crystal, symmetry, functional, V_zz(Hf) [×10²¹ V/m²], EFG asymmetry parameter η at the Hf site, Hf quadrupolar coupling constant C_Q (absolute value) [MHz], highest ν_NQR(Hf) [MHz], V_zz(Cu) [×10²¹ V/m²], EFG asymmetry parameter η at the Cu site
tetragonal HfPd9Cu2, "P4/mmm, No. 123", DFT (r2SCAN), -3.20, 0.00, 261, 55.8, 0.04, 0.00